* Cu1 O4 Rh1 Ti1 in Imma: r²SCAN volume 10.8 Å³/atom
* O4 Ti1 W1 in C2/m: r²SCAN total magnetic moment per atom 0.00 μ_B/atom
* zinc-blende AlP in F-43m: r2SCAN+rVV10 volume 20.5 Å³/atom
* Li2 Pt1 in P6/mmm: HSE calculated band gap 0.00 eV